DFT results

r²SCAN+SOC run on Y2AuAg3 in P4mm, Ca substituting for Y (next to 6 Ag and 4 Au), 1 in 8 finished: mean density of states in a window of roughly ±0.4 eV centred on EF = 0.355 states/eV per atom
hybrid DFT (HSE06) run on orthorhombic MoTi₂C₃ in Pnma, orthorhombic, Hf-for-Ti substitution (site 1 of 2), site fraction 1/16 finished: mean density of states in a window of roughly ±0.4 eV centred on EF = 0.241 states/eV per atom